Relaxed structures from a DFT study of interstitial O near the interface of amorphous SiO2 on amorphous InGaZnO4

They can include metastable forms and reference structures, such as a clean host or a free molecule. Learned potentials proposed many of the starting structures, and made any amorphous part.

A periodic cell (Ga20In20O151Si35Zn20, charge +1, net moment 1 μB), relaxed in r2SCAN:
246
Lattice="11 0 0 0 11 0 0 0 26.3236" pbc="T T T"
Si 9.322 10.11 0.11
O 4.727 10.299 0.103
O 7.628 10 0.178
O 6.723 1.921 0.418
O 9.775 0.573 0.478
O 1.551 7.491 0.515
Zn 8.835 2.165 0.617
O 4.641 3.78 0.585
Zn 0.464 5.8 0.566
Ga 6.275 0.183 0.711
O 2.148 2.526 0.72
O 2.061 10.436 0.8
In 5.417 5.825 0.929
O 9.562 6.029 1.006
O 6.671 7.484 1.156
O 10.007 9.054 1.167
Zn 3.004 3.91 1.948
In 8.66 7.583 1.915
Ga 0.906 8.762 1.875
In 1.861 1.033 2.171
O 9.055 3.258 2.187
O 1.073 4.769 2.196
O 6.039 10.843 2.477
Zn 4.582 9.438 2.622
O 4.293 5.458 2.673
O 2.674 8.5 2.816
Ga 10.691 3.66 2.862
O 10.939 7.522 3.09
O 0.702 10.292 3.137
O 6.002 2.912 3.158
O 3.483 10.974 3.296
O 0.482 2.084 3.368
O 3.154 2.576 3.411
Zn 7.851 2.539 3.47
Zn 3.652 7.047 3.713
O 8.169 8.598 3.673
Ga 5.546 4.573 3.778
Zn 7.39 10.337 3.82
O 7.007 5.698 3.899
Zn 0.802 5.956 3.876
In 5.003 1.272 3.96
Ga 2.23 9.884 4.131
O 8.552 0.867 4.212
O 5.113 8.296 4.188
O 10.345 4.593 4.489
In 10.63 0.641 4.639
Zn 6.822 7.484 4.809
In 9.968 8.228 4.803
O 2.406 6.205 4.938
Ga 2.5 2.256 5.113
O 6.152 10.972 5.236
O 1.737 0.592 5.386
O 4.758 4.656 5.446
In 8.391 5.005 5.354
O 7.289 3.211 5.566
O 2.632 9.063 5.693
O 10.531 9.898 5.801
O 4.21 1.961 5.885
O 8.598 7.015 5.87
Zn 5.013 9.419 5.878
O 0.209 7.056 6.133
O 1.815 3.616 6.193
Ga 3.114 4.981 6.244
In 7.909 1.258 6.309
O 10.103 1.888 6.296
Zn 10.835 3.692 6.296
Ga 1.931 7.56 6.489
Ga 5.613 3.533 6.697
O 6.171 8.004 6.812
In 1.939 10.527 7.238
O 9.421 4.818 7.282
O 3.158 6.444 7.399
O 6.103 1.848 7.534
Ga 9.992 6.668 7.502
O 4.221 10.2 7.514
O 8.055 10.528 7.508
Ga 4.449 1.026 7.598
O 6.507 4.951 7.652
Zn 9.943 9.899 7.658
O 3.955 3.95 7.899
Zn 5.275 6.598 7.879
Ga 7.462 8.792 7.871
O 2.711 1.301 8.224
O 1.621 8.633 8.183
Zn 10.36 1.706 8.322
O 9.185 8.154 8.303
O 8.474 2.261 8.384
O 0.278 0.007 8.481
Ga 2.409 3.074 8.528
Ga 7.931 4.076 8.547
O 0.569 3.277 8.757
O 0.37 6.166 8.774
Ga 6.831 1.419 9.256
In 2.265 6.981 9.397
O 4.392 7.65 9.365
O 5.02 0.752 9.634
O 6.793 9.005 9.592
In 4.744 9.667 9.631
Ga 10.761 4.689 9.663
O 6.617 3.246 9.872
Zn 4.902 4.201 9.909
O 8.923 4.868 9.913
Zn 0.948 9.655 9.977
O 3.171 3.11 10.311
O 6.261 5.889 10.636
O 7.675 0.606 10.675
O 3.456 5.67 10.657
O 2.865 10.13 10.708
In 8.359 9.568 10.839
O 10.329 10.238 10.9
In 3.186 1.147 10.954
Ga 4.84 6.904 11.069
O 1.417 8 11.118
Ga 7.95 5.713 11.315
O 9.79 2.412 11.39
O 0.462 4.951 11.359
In 7.75 2.542 11.592
Zn 2.313 4.328 11.561
O 8.966 7.202 11.692
Ga 10.615 0.828 11.822
O 1.31 1.534 11.947
O 4.752 8.518 11.999
In 0.119 6.909 12.347
O 5.921 2.403 12.508
Zn 10.273 3.882 12.616
O 8.026 4.389 12.633
In 2.694 8.943 12.726
O 7.605 9.434 12.781
O 3.655 1.161 13.042
O 5.144 4.85 13.07
O 4.404 5.947 13.199
O 9.923 0.072 13.442
O 2.415 4.193 13.507
O 2.086 6.902 13.513
Zn 8.528 7.876 13.542
Ga 5.778 9.126 13.494
O 5.947 0.012 13.649
Si 5.164 1.44 13.589
O 10.314 5.531 13.732
O 10.399 8.401 13.695
Zn 7.92 0.145 13.754
O 1.366 10.177 13.753
In 1.886 2.005 13.953
O 10.852 2.702 14.113
Si 2.891 5.631 14.084
O 8.22 2.041 14.227
Si 10.835 9.887 14.158
In 6.706 3.643 14.357
O 6.669 7.68 14.358
O 4.101 9.156 14.5
O 5.249 2.279 14.94
Si 9.566 2.507 15.061
Si 9.801 5.455 15.248
O 9.087 4.008 15.548
O 6.364 5.245 15.495
O 8.664 6.612 15.473
O 3.319 5.659 15.617
Si 7.007 6.682 15.612
O 10.386 10.01 15.725
O 2.131 2.019 15.93
Si 4.08 9.657 16.069
O 0.076 5.622 16.2
O 9.863 1.533 16.3
O 5.431 10.521 16.293
O 2.776 10.518 16.446
O 7.941 10.801 16.49
Si 9.551 10.987 16.702
O 6.601 7.358 17.012
Si 2.484 0.993 17.097
O 4.414 3.728 17.081
Si 3.567 5.08 17.123
O 4.188 8.424 17.098
Si 6.534 0.168 17.262
O 6.332 1.769 17.429
Si 0.577 5.475 17.719
O 2.083 4.882 17.758
Si 5.238 7.483 17.887
O 3.793 1.391 17.986
Si 4.966 2.499 17.958
O 4.443 6.09 18.037
O 1.272 0.919 18.163
O 9.958 10.713 18.229
O 0.559 6.98 18.318
O 10.555 4.526 18.536
O 6.488 10.523 18.745
Si 10.965 0.691 19.058
O 10.1 2.037 19.309
O 5.75 8.07 19.314
O 5.338 3.062 19.436
O 2.597 8.088 19.627
Si 10.338 3.544 19.804
Si 1.143 7.383 19.758
Si 5.872 9.591 19.909
O 4.341 9.944 20.327
O 3.128 4.046 20.44
O 0.38 0.044 20.466
O 0.164 8.416 20.521
O 1.308 6.029 20.613
O 0.663 3.504 20.715
Si 4.702 3.841 20.686
O 9.096 4.074 20.72
O 5.309 5.334 20.889
Si 3.342 8.804 20.884
Si 1.775 4.577 21.117
O 6.718 9.752 21.267
Si 0.639 9.732 21.355
O 4.076 7.636 21.748
O 2.201 9.546 21.756
O 4.93 2.993 22.041
Si 5.046 6.389 22.087
Si 8.808 3.954 22.306
O 6.503 6.963 22.441
O 7.51 3.045 22.57
O 1.938 4.707 22.711
O 10.829 9.861 22.724
Si 6.743 10.359 22.788
O 6.059 0.823 22.872
O 8.924 8.049 22.861
Si 6.081 2.42 23.013
O 10.146 3.401 23.02
O 8.558 5.41 23.041
O 8.322 10.61 23.103
Si 7.88 6.888 23.238
O 4.4 5.553 23.349
Si 9.44 9.497 23.416
Si 2.945 5.053 23.908
O 6.075 9.372 23.859
O 5.74 2.866 24.537
Si 10.571 3.43 24.587
O 2.385 6.337 24.739
O 0.742 2.342 24.817
O 2.985 3.689 24.798
O 7.606 6.937 24.848
O 9.708 9.463 25.001
O 2.994 0.921 25.136
O 2.833 9.086 25.076
O 10.912 4.923 25.174
O 9.138 3.17 25.346
Si 2.248 2.369 25.426
In 8.715 5.268 25.644
In 6.209 8.456 25.648
Si 2.76 7.577 25.713
Si 3.136 10.472 25.901
Si 5.937 3.229 26.097
O 4.315 7.302 26.205
O 6.871 4.567 26.3

A periodic cell (Ga20In20O151Si35Zn20), relaxed in r2SCAN:
246
Lattice="11 0 0 0 11 0 0 0 26.3236" pbc="T T T"
O 6.878 4.557 0
O 4.759 10.306 0.04
Si 9.326 10.09 0.108
O 7.634 9.98 0.176
O 9.776 0.565 0.424
O 6.727 1.904 0.414
O 1.552 7.498 0.515
Zn 8.847 2.156 0.608
O 4.641 3.764 0.571
Zn 0.458 5.805 0.575
Ga 6.284 0.166 0.714
O 2.158 2.521 0.716
O 2.113 10.449 0.799
In 5.402 5.81 0.93
O 9.554 6.042 0.985
O 6.645 7.478 1.152
O 10.004 9.055 1.184
In 8.636 7.583 1.895
Ga 0.924 8.739 1.908
Zn 2.992 3.895 1.972
In 1.889 1.022 2.186
O 9.034 3.272 2.161
O 1.065 4.757 2.186
O 6.045 10.798 2.474
O 4.292 5.431 2.673
Zn 4.596 9.402 2.688
Ga 10.679 3.646 2.845
O 2.7 8.486 2.841
O 5.996 2.886 3.141
O 10.958 7.488 3.079
O 0.734 10.277 3.118
O 0.425 2.041 3.289
O 3.505 10.95 3.32
O 3.122 2.551 3.427
Zn 7.853 2.53 3.458
Zn 3.654 7.018 3.736
O 8.153 8.572 3.655
Ga 5.553 4.546 3.78
Zn 7.402 10.315 3.844
O 7.025 5.653 3.88
Zn 0.808 5.925 3.897
In 5.029 1.239 3.96
O 8.542 0.863 4.205
O 5.131 8.241 4.237
Ga 2.229 9.891 4.173
O 10.348 4.563 4.48
In 10.633 0.641 4.627
Zn 6.821 7.424 4.834
In 9.944 8.175 4.775
O 2.415 6.178 4.938
Ga 2.557 2.229 5.176
O 6.152 10.924 5.247
O 1.747 0.573 5.376
O 4.781 4.663 5.45
In 8.398 4.978 5.374
O 7.285 3.193 5.557
O 2.632 9.037 5.72
O 10.555 9.858 5.704
O 8.554 6.998 5.847
O 4.297 1.969 5.856
Zn 5.04 9.34 5.927
O 0.18 6.997 6.092
O 1.856 3.615 6.216
In 7.908 1.261 6.324
O 10.092 1.898 6.274
Zn 10.872 3.683 6.294
Ga 3.156 5.011 6.283
Ga 1.886 7.537 6.499
Ga 5.637 3.543 6.705
O 6.181 7.95 6.937
O 9.455 4.799 7.282
In 1.979 10.498 7.295
O 3.026 6.422 7.448
O 8.117 10.493 7.409
Ga 10.041 6.629 7.526
O 4.261 10.187 7.518
Ga 4.489 1.022 7.588
O 6.133 1.859 7.58
Zn 9.989 9.871 7.551
O 6.592 4.926 7.666
Ga 7.545 8.789 7.831
O 4 3.942 7.894
O 2.72 1.357 7.983
O 1.519 8.597 8.157
Zn 10.356 1.694 8.307
Zn 5.634 6.604 8.343
O 9.249 8.138 8.264
O 0.247 0.01 8.403
O 8.481 2.234 8.425
Ga 2.402 3.061 8.469
Ga 7.966 4.038 8.593
O 0.566 3.263 8.744
O 0.374 6.168 8.813
Ga 6.797 1.495 9.367
In 2.312 6.996 9.415
O 4.382 7.649 9.51
O 4.991 0.752 9.628
O 6.883 9.033 9.559
In 4.865 9.632 9.56
Ga 10.788 4.672 9.671
Zn 4.86 4.147 9.822
O 6.628 3.301 9.931
O 8.954 4.879 9.932
Zn 0.685 9.5 9.892
O 2.37 10.545 10.101
O 3.155 3.049 10.244
O 6.271 6.044 10.443
O 3.473 5.581 10.602
O 7.609 0.675 10.797
In 8.313 9.645 10.907
O 10.25 10.32 10.857
In 3.279 1.188 11.093
O 1.398 8.02 11.119
O 3.356 9.95 11.094
Ga 7.924 5.795 11.231
O 0.538 4.939 11.342
O 9.78 2.456 11.438
Ga 4.799 6.7 11.357
Zn 2.377 4.267 11.549
O 8.966 7.242 11.681
Ga 10.641 0.858 11.836
In 7.737 2.592 11.808
O 1.329 1.576 12.019
O 4.803 8.332 12.232
In 0.136 6.873 12.339
O 5.711 2.413 12.366
Zn 10.563 3.797 12.623
O 7.632 4.575 12.59
O 7.596 9.452 12.841
In 2.737 8.787 12.906
O 4.586 5.608 13.108
O 3.633 1.086 13.173
O 9.975 0.023 13.423
O 2.194 6.765 13.426
O 2.462 4.096 13.483
Si 5.158 1.488 13.612
Zn 8.535 7.865 13.556
Ga 5.79 9.146 13.609
O 5.963 0.074 13.737
O 10.239 5.467 13.656
O 10.426 8.349 13.706
Zn 7.951 0.156 13.771
O 1.403 10.096 13.815
In 6.02 4.187 13.937
Si 3.143 5.532 13.933
In 1.9 2.001 14.042
O 8.235 2.055 14.02
O 10.867 2.667 14.168
Si 10.857 9.843 14.166
O 6.737 7.765 14.495
O 4.106 9.162 14.616
O 5.215 2.501 14.841
Si 9.475 2.514 14.99
Si 9.794 5.41 15.21
O 9.094 3.992 15.55
O 3.441 5.587 15.522
O 8.716 6.61 15.489
O 6.391 5.293 15.568
Si 7.069 6.706 15.696
O 10.364 9.98 15.723
O 2.149 1.987 16.016
O 0.101 5.609 16.127
O 9.74 1.512 16.227
Si 4.075 9.666 16.171
O 5.381 10.599 16.334
O 7.908 10.737 16.49
O 2.751 10.478 16.591
Si 9.516 10.973 16.67
O 4.428 3.701 17.099
Si 3.624 5.077 17.054
O 6.704 7.364 17.124
Si 2.492 0.98 17.195
O 4.273 8.444 17.192
Si 6.536 0.159 17.286
O 6.351 1.756 17.462
Si 0.61 5.479 17.642
O 2.127 4.919 17.678
Si 5.307 7.457 17.942
Si 4.992 2.496 17.986
O 4.489 6.073 18.004
O 3.813 1.39 18.063
O 9.944 10.74 18.2
O 1.279 0.938 18.264
O 0.582 6.979 18.267
O 10.604 4.532 18.495
O 6.502 10.477 18.754
Si 10.919 0.706 19.071
O 10.064 2.062 19.298
O 5.772 8.025 19.398
O 5.378 3.074 19.457
O 2.608 8.088 19.606
Si 1.156 7.373 19.712
Si 10.345 3.571 19.769
Si 5.891 9.567 19.934
O 4.36 9.936 20.338
O 3.128 4.01 20.433
O 0.26 0.037 20.491
O 0.169 8.399 20.481
O 1.328 6.02 20.569
O 0.661 3.503 20.696
Si 4.705 3.841 20.69
O 9.117 4.122 20.698
O 5.274 5.349 20.889
Si 3.334 8.811 20.869
Si 1.779 4.571 21.094
Si 0.609 9.716 21.334
O 6.745 9.763 21.281
O 2.183 9.578 21.703
O 4.038 7.644 21.765
O 4.94 3.001 22.051
Si 5.019 6.401 22.089
Si 8.818 3.968 22.281
O 6.48 6.968 22.436
O 7.528 3.039 22.528
O 1.935 4.721 22.689
O 10.839 9.791 22.731
Si 6.765 10.365 22.801
O 6.082 0.83 22.883
O 8.9 8.037 22.857
Si 6.104 2.428 23.008
O 10.153 3.419 23.005
O 8.537 5.408 23.032
O 8.346 10.607 23.123
Si 7.853 6.882 23.237
O 4.388 5.562 23.354
Si 9.443 9.468 23.426
Si 2.929 5.063 23.901
O 6.091 9.367 23.854
O 5.779 2.886 24.53
Si 10.569 3.433 24.576
O 2.362 6.35 24.725
O 0.742 2.348 24.809
O 2.974 3.7 24.788
O 7.579 6.923 24.845
O 9.711 9.413 25.009
O 2.999 0.93 25.113
O 2.836 9.09 25.066
O 10.907 4.924 25.171
O 9.135 3.164 25.327
Si 2.249 2.372 25.423
In 8.707 5.26 25.639
In 6.185 8.457 25.65
Si 2.752 7.583 25.706
Si 3.157 10.482 25.884
Si 5.948 3.22 26.102
O 4.304 7.289 26.191

A periodic cell (Ga20In20O151Si35Zn20), relaxed in r2SCAN:
246
Lattice="11 0 0 0 11 0 0 0 26.3236" pbc="T T T"
Si 9.319 10.088 0.108
O 4.747 10.304 0.082
O 7.625 9.979 0.172
O 9.762 0.562 0.438
O 6.72 1.905 0.403
O 1.553 7.488 0.527
Zn 8.839 2.157 0.632
O 4.636 3.766 0.585
Zn 0.459 5.793 0.592
Ga 6.287 0.17 0.727
O 2.164 2.511 0.735
O 2.095 10.436 0.815
In 5.414 5.813 0.936
O 9.554 6.034 1.005
O 6.656 7.483 1.169
O 10.007 9.051 1.179
In 8.652 7.581 1.923
Ga 0.935 8.742 1.906
Zn 3.016 3.892 1.978
In 1.916 1.016 2.205
O 9.066 3.242 2.2
O 1.084 4.747 2.196
O 6.083 10.8 2.491
O 4.327 5.422 2.687
Zn 4.642 9.393 2.689
O 2.725 8.474 2.831
Ga 10.71 3.628 2.876
O 10.974 7.497 3.093
O 0.758 10.267 3.147
O 6.031 2.863 3.152
O 0.486 2.04 3.347
O 3.535 10.944 3.32
O 3.177 2.551 3.439
Zn 7.89 2.509 3.51
Zn 3.691 7.014 3.739
O 8.193 8.563 3.693
Ga 5.59 4.53 3.781
O 7.052 5.649 3.918
Zn 0.827 5.928 3.897
Zn 7.431 10.304 3.866
In 5.064 1.224 3.993
O 8.599 0.826 4.233
O 5.161 8.239 4.235
Ga 2.275 9.855 4.158
O 10.384 4.559 4.501
In 10.682 0.613 4.664
In 9.993 8.189 4.814
O 2.446 6.156 4.925
Zn 6.86 7.425 4.864
Ga 2.597 2.229 5.168
O 6.181 10.905 5.269
O 1.805 0.576 5.402
O 4.807 4.601 5.447
In 8.417 4.966 5.41
O 7.339 3.143 5.539
O 2.703 9.02 5.709
O 10.667 9.839 5.778
O 4.306 1.922 5.918
O 8.629 6.982 5.88
Zn 5.048 9.336 5.949
O 0.233 7.01 6.126
In 7.976 1.246 6.348
O 10.162 1.885 6.296
O 1.913 3.58 6.261
Zn 10.921 3.681 6.305
Ga 3.192 4.995 6.264
Ga 1.937 7.54 6.513
Ga 5.675 3.495 6.711
O 6.259 7.958 6.878
O 9.511 4.779 7.281
In 2.051 10.507 7.258
O 3.049 6.386 7.434
O 8.248 10.484 7.398
Ga 10.065 6.623 7.541
O 6.198 1.825 7.601
O 6.691 4.89 7.575
O 4.283 10.172 7.563
Ga 4.557 0.989 7.658
Zn 10.106 9.826 7.653
Ga 7.57 8.832 7.827
O 4.07 3.909 7.911
O 2.806 1.289 8.239
O 1.63 8.628 8.188
Zn 10.43 1.68 8.311
Zn 5.782 6.597 8.27
O 9.257 8.126 8.309
O 8.549 2.21 8.439
O 0.377 0.015 8.46
Ga 2.459 3.065 8.48
Ga 8.041 4.026 8.57
O 0.624 3.258 8.735
O 0.418 6.162 8.816
Ga 6.889 1.459 9.402
In 2.358 6.958 9.395
O 4.44 7.659 9.386
O 6.873 9.133 9.522
O 5.093 0.74 9.687
Ga 10.875 4.656 9.7
In 4.801 9.643 9.732
Zn 4.895 4.098 9.835
O 6.686 3.308 9.896
O 9.037 4.872 9.903
Zn 1.006 9.623 9.967
O 6.462 6.167 10.221
O 3.16 3.093 10.294
O 3.608 5.616 10.561
O 2.878 10.127 10.724
O 7.776 0.676 10.836
In 8.411 9.515 10.834
O 10.344 10.235 10.787
In 3.185 1.147 10.928
Ga 4.969 6.834 11.113
O 1.47 7.973 11.113
Ga 8.008 5.818 11.166
O 9.863 2.528 11.361
O 0.653 4.96 11.35
Zn 2.563 4.382 11.645
O 9.012 7.284 11.648
Ga 10.549 0.846 11.676
In 7.824 2.665 11.747
O 1.277 1.439 11.903
O 4.814 8.561 11.952
O 5.785 2.472 12.33
In 0.149 6.895 12.348
O 7.74 4.613 12.531
Zn 10.746 3.777 12.626
O 5.209 5.75 12.735
In 2.724 8.911 12.724
O 7.567 9.421 12.727
O 3.641 1.108 13.017
O 9.921 0.054 13.315
Zn 7.904 0.202 13.51
Si 5.146 1.518 13.517
O 2.628 4.415 13.518
Ga 5.764 9.177 13.505
O 5.95 0.097 13.628
O 10.303 5.455 13.648
O 1.948 7.058 13.627
Zn 8.505 7.891 13.551
O 4.41 6.508 13.688
O 10.39 8.411 13.652
O 1.343 10.225 13.814
O 8.236 2.081 13.935
In 6.145 4.12 13.909
In 1.756 1.452 13.971
O 10.904 2.598 14.137
Si 10.774 9.896 14.118
Si 2.927 5.858 14.155
O 6.722 7.896 14.534
O 4.059 9.258 14.477
O 5.209 2.486 14.783
Si 9.477 2.503 14.921
Si 9.778 5.409 15.173
O 8.663 6.597 15.386
O 9.076 3.984 15.463
O 6.309 5.333 15.484
Si 7.014 6.732 15.648
O 10.269 10.03 15.661
O 3.1 5.812 15.755
O 2.148 1.878 15.874
Si 4.056 9.657 16.073
O 9.682 1.531 16.192
O 0.026 5.604 16.172
O 5.33 10.624 16.279
O 7.841 10.767 16.543
O 2.724 10.418 16.575
Si 9.441 0.002 16.655
O 4.295 8.386 17.025
Si 2.46 0.945 17.125
O 4.3 3.769 17.058
O 6.686 7.274 17.135
Si 3.467 5.135 17.172
Si 6.449 0.217 17.262
O 6.265 1.821 17.392
Si 0.5 5.471 17.699
Si 4.903 2.552 17.919
O 2.003 4.88 17.854
Si 5.269 7.448 17.909
O 3.755 1.414 17.993
O 4.398 6.101 18.095
O 1.233 0.963 18.176
O 9.926 10.743 18.166
O 0.477 6.978 18.306
O 10.462 4.538 18.523
O 6.367 10.582 18.754
Si 10.908 0.703 19.031
O 10.041 2.043 19.306
O 5.709 8.095 19.337
O 5.287 3.108 19.4
O 2.529 8.093 19.606
Si 1.076 7.379 19.738
Si 10.285 3.554 19.79
Si 5.801 9.621 19.913
O 4.267 9.95 20.341
O 0.308 0.031 20.435
O 3.096 4.061 20.477
O 0.092 8.409 20.503
O 1.259 6.044 20.621
O 0.623 3.518 20.687
Si 4.677 3.857 20.675
O 9.061 4.076 20.735
O 5.29 5.346 20.882
Si 3.275 8.795 20.871
Si 1.727 4.589 21.117
Si 0.569 9.725 21.331
O 6.659 9.784 21.267
O 4.018 7.629 21.733
O 2.127 9.528 21.743
O 4.938 2.992 22.017
Si 5.001 6.393 22.079
Si 8.789 3.943 22.32
O 6.455 6.963 22.456
O 7.51 3.008 22.585
O 1.873 4.71 22.718
O 10.765 9.864 22.702
Si 6.691 10.354 22.801
O 6.014 0.82 22.908
O 8.88 8.033 22.86
Si 6.063 2.419 23.016
O 10.136 3.408 23.032
O 8.511 5.396 23.055
O 8.27 10.591 23.129
Si 7.834 6.877 23.247
O 4.349 5.544 23.327
Si 9.396 9.479 23.419
Si 2.899 5.053 23.904
O 6.026 9.349 23.856
O 5.723 2.889 24.533
Si 10.563 3.43 24.6
O 2.36 6.345 24.737
O 0.731 2.341 24.837
O 2.959 3.693 24.798
O 7.573 6.929 24.858
O 9.695 9.426 24.998
O 2.99 0.92 25.134
O 2.836 9.084 25.084
O 10.905 4.923 25.185
Si 2.243 2.365 25.441
O 9.131 3.169 25.357
In 8.706 5.267 25.651
Si 2.754 7.575 25.718
In 6.183 8.458 25.66
Si 3.151 10.474 25.905
Si 5.932 3.219 26.1
O 4.308 7.283 26.2
O 6.869 4.556 26.312

A periodic cell (Ga20In20O151Si35Zn20, charge -1, net moment 1 μB), relaxed in r2SCAN:
246
Lattice="11 0 0 0 11 0 0 0 26.3236" pbc="T T T"
O 6.867 4.57 0.021
O 4.756 10.323 0.014
Si 9.309 10.086 0.106
O 7.618 9.984 0.167
O 9.758 0.57 0.372
O 6.716 1.913 0.41
O 1.533 7.518 0.52
Zn 8.843 2.158 0.622
O 4.624 3.777 0.568
Zn 0.451 5.819 0.583
Ga 6.273 0.175 0.709
O 2.154 2.534 0.718
O 2.12 10.479 0.801
In 5.382 5.817 0.954
O 9.551 6.064 0.985
O 6.636 7.478 1.15
O 9.982 9.071 1.199
In 8.623 7.586 1.912
Ga 0.912 8.74 1.937
Zn 2.968 3.901 2.003
O 9.002 3.312 2.14
In 1.889 1.037 2.203
O 1.049 4.769 2.183
O 6.034 10.798 2.462
O 4.263 5.437 2.685
Zn 4.584 9.406 2.702
Ga 10.654 3.66 2.833
O 2.687 8.495 2.844
O 5.964 2.908 3.114
O 10.937 7.491 3.086
O 0.726 10.278 3.121
O 0.357 2.027 3.219
O 3.506 10.95 3.328
O 3.076 2.54 3.437
Zn 7.832 2.582 3.465
O 8.13 8.582 3.65
Ga 5.539 4.56 3.792
Zn 3.629 7.031 3.757
Zn 7.413 10.337 3.827
O 7.007 5.674 3.862
Zn 0.791 5.928 3.913
In 5.031 1.248 3.951
O 8.532 0.895 4.175
O 5.114 8.245 4.238
Ga 2.217 9.916 4.194
O 10.326 4.584 4.46
In 10.624 0.662 4.622
Zn 6.8 7.434 4.848
In 9.921 8.187 4.782
O 2.392 6.195 4.95
Ga 2.569 2.215 5.228
O 6.166 10.927 5.23
O 1.727 0.566 5.363
In 8.387 5.006 5.379
O 7.295 3.222 5.492
O 4.77 4.7 5.462
O 2.596 9.036 5.724
O 10.438 9.895 5.699
O 4.334 2.002 5.822
O 8.526 7.016 5.838
Zn 5.033 9.35 5.917
O 0.144 7.007 6.102
O 10.082 1.942 6.245
O 1.835 3.65 6.152
In 7.913 1.283 6.297
Zn 10.873 3.724 6.282
Ga 3.135 5.016 6.301
Ga 1.854 7.543 6.513
Ga 5.637 3.572 6.696
O 6.162 7.954 6.936
O 9.46 4.827 7.279
In 2.016 10.498 7.356
O 6.175 1.916 7.516
O 2.99 6.423 7.462
O 4.263 10.21 7.467
O 8.087 10.561 7.479
Ga 4.534 1.039 7.589
O 6.61 4.946 7.639
Ga 10.017 6.662 7.556
Zn 9.97 9.879 7.577
O 2.73 1.43 7.813
Ga 7.473 8.857 7.847
O 3.987 3.94 7.916
O 1.468 8.585 8.144
Zn 10.369 1.728 8.272
O 9.18 8.166 8.265
O 0.231 0.043 8.366
O 8.504 2.265 8.415
Zn 5.668 6.646 8.406
Ga 2.422 3.037 8.543
Ga 7.964 4.057 8.586
O 0.587 3.285 8.756
O 0.341 6.202 8.849
Ga 6.841 1.481 9.323
In 2.296 7.005 9.425
O 5.059 0.797 9.508
O 4.345 7.665 9.574
O 6.784 9.073 9.558
In 4.702 9.696 9.621
Ga 10.794 4.683 9.689
Zn 4.843 4.055 9.839
O 2.525 10.547 9.777
O 6.636 3.298 9.912
O 8.958 4.881 9.932
Zn 0.815 9.616 9.948
O 3.15 2.939 10.302
O 6.298 6.06 10.395
O 3.48 5.51 10.565
O 7.665 0.707 10.784
In 8.304 9.654 10.819
O 10.263 10.314 10.84
In 3.174 1.041 11.151
Ga 7.941 5.827 11.216
O 1.469 8.07 11.15
Ga 4.798 6.631 11.334
O 0.561 4.954 11.352
O 9.788 2.491 11.454
O 3.818 10.09 11.539
Zn 2.399 4.219 11.569
O 8.999 7.262 11.658
Ga 10.585 0.858 11.833
In 7.735 2.635 11.775
O 1.287 1.498 12.054
O 5.747 2.442 12.4
In 0.183 6.895 12.356
O 4.86 8.067 12.431
Zn 10.572 3.828 12.643
O 7.639 4.616 12.576
O 7.564 9.476 12.748
In 2.811 8.793 12.92
O 4.536 5.458 13.09
O 3.621 1.246 13.257
O 9.965 0.01 13.427
O 2.202 6.762 13.441
O 2.35 4.098 13.512
Zn 8.541 7.933 13.498
Si 5.173 1.529 13.646
Ga 5.803 9.158 13.601
O 5.95 0.09 13.743
Zn 7.93 0.178 13.666
O 10.229 5.494 13.668
O 10.424 8.35 13.717
O 1.416 10.073 13.842
Si 3.115 5.497 13.938
O 8.239 2.058 14.003
In 6.058 4.204 13.956
In 1.865 2.007 14.085
O 10.854 2.674 14.179
Si 10.867 9.842 14.172
O 6.873 7.917 14.59
O 4.136 9.192 14.651
O 5.325 2.513 14.897
Si 9.458 2.514 14.989
Si 9.803 5.41 15.226
O 9.076 3.996 15.544
O 6.379 5.412 15.527
O 3.426 5.573 15.529
O 8.766 6.608 15.595
Si 7.13 6.777 15.734
O 10.371 9.988 15.73
O 2.119 2.009 16.07
O 0.137 5.552 16.122
O 9.726 1.518 16.233
Si 4.097 9.701 16.192
O 5.384 10.656 16.365
O 7.917 10.729 16.547
O 2.766 10.501 16.626
Si 9.521 10.977 16.676
O 4.468 3.725 17.114
Si 3.638 5.087 17.059
Si 2.502 1 17.232
O 6.736 7.381 17.183
O 4.307 8.485 17.224
Si 6.55 0.178 17.318
O 6.386 1.776 17.514
Si 0.631 5.463 17.642
O 2.15 4.915 17.71
Si 5.018 2.516 18.002
O 4.49 6.099 18.005
Si 5.322 7.476 17.962
O 3.832 1.42 18.084
O 9.978 10.743 18.201
O 1.317 0.942 18.334
O 0.59 6.972 18.254
O 10.617 4.531 18.506
O 6.492 10.488 18.785
Si 10.929 0.708 19.089
O 10.068 2.063 19.307
O 5.761 8.03 19.436
O 5.387 3.095 19.479
O 2.603 8.098 19.606
Si 1.154 7.375 19.7
Si 10.346 3.572 19.776
Si 5.881 9.576 19.957
O 4.35 9.947 20.363
O 0.228 0.038 20.521
O 3.12 4.005 20.453
O 0.161 8.398 20.47
O 1.328 6.026 20.563
O 0.654 3.51 20.714
Si 4.699 3.847 20.708
O 9.111 4.12 20.697
O 5.257 5.359 20.905
Si 3.321 8.817 20.875
Si 1.772 4.58 21.102
Si 0.591 9.708 21.34
O 6.739 9.778 21.302
O 2.165 9.579 21.706
O 4.014 7.649 21.777
O 4.934 3.004 22.066
Si 5.002 6.412 22.102
Si 8.809 3.97 22.279
O 6.461 6.981 22.442
O 7.524 3.034 22.524
O 1.922 4.748 22.695
O 10.829 9.766 22.742
Si 6.76 10.37 22.823
O 6.079 0.836 22.916
O 8.882 8.034 22.852
Si 6.101 2.436 23.023
O 10.143 3.429 23.01
O 8.516 5.411 23.017
O 8.343 10.606 23.143
Si 7.835 6.881 23.24
O 4.375 5.575 23.369
Si 9.431 9.454 23.437
Si 2.913 5.082 23.913
O 6.084 9.363 23.862
O 5.781 2.915 24.536
Si 10.556 3.446 24.583
O 2.347 6.37 24.733
O 0.732 2.363 24.812
O 2.959 3.714 24.788
O 7.566 6.919 24.846
O 9.697 9.379 25.018
O 2.99 0.948 25.102
O 2.823 9.107 25.069
O 10.894 4.937 25.173
O 9.122 3.174 25.332
Si 2.239 2.387 25.43
In 8.693 5.264 25.66
Si 2.737 7.604 25.717
In 6.17 8.459 25.662
Si 3.151 10.504 25.881
Si 5.938 3.235 26.114
O 4.287 7.301 26.202
